Simulation summary

- Rh₅CuIn₄ in #123: r²SCAN DOS at E_F 0.39 per eV per atom
- Rh4PtGa in Cmmm: r²SCAN DOS at E_F 1.05 per eV per atom
- MgHfPdAg in #216: r²SCAN DOS at E_F 0.57 per eV per atom
- CoRhSb₂ in #164: r²SCAN DOS at E_F 0.47 per eV per atom
- NbMo₅ in #65: r²SCAN DOS at E_F 0.49 per eV per atom
- Ca₂MgPt₇P₃ in #119: r²SCAN DOS at E_F 0.27 per eV per atom
- ordered Hf₁.₅Ti₀.₅N in #38: r²SCAN DOS at E_F 0.42 per eV per atom
- Ti2RhPdGa2 in P-6m2: r²SCAN DOS at E_F 0.49 per eV per atom